crystal & space group & functional & result \\
\hline
tetragonal RuMoTi$_2$ & P4/mmm & DFT-r2SCAN & bulk modulus B 204 GPa \\
rhombohedral ReScNa$_2$O$_6$ & R-3 & DFT-r2SCAN & electron density-of-states effective mass 2.7 m₀; electron effective density of states (Nc) at 300 K 1.1e+20 per cm³; energy offset of the second conduction band from the first 0.00 eV; hole effective mass 4.5 m₀; hole density-of-states effective mass 18 m₀; N$_V$ (300 K) 2e+21 per cm³ \\